Computed values

[r²SCAN] CaCuO2 (space group P4/mmm): density = 4.85 g/cm³, energy above competing phases = 9 meV/atom, cohesive energy = 4.91 eV/atom
[optB86b-vdW] Te3I4Br4 (space group C2/m): formation energy = -0.1 eV per atom
[r²SCAN] ScSn4 (space group Cmcm): volume = 25 Å³ per atom
[r²SCAN] La2YbTh2 (space group R-3m): density = 8.70 g/cm³, cohesive energy = 4.30 eV/atom, states at Fermi level = 1.559 per eV per atom
[r²SCAN] Th3O4Br4 (space group C2/m): formation energy = -3.2 eV per atom
[r2SCAN+rVV10] ZnNiTe (space group F-43m): width of the hyperbolic range of photon energy = 0.00 eV, chroma C* = 5, lightness L* = 75, redness a* = -4, yellowness b* = -3, least plasma energy over polarisations = 3.21 eV
[r2SCAN+rVV10] CaZn2P2 (space group P-3m1): density = 4.11 g/cm³, energy above competing phases = -105 meV/atom, cohesive energy = 3.38 eV/atom
[r²SCAN] CsPt3Pb3Bi (space group R-3m): density = 9.97 g/cm³, energy above competing phases = 100 meV/atom, cohesive energy = 3.82 eV/atom, states at Fermi level = 0.41 per eV per atom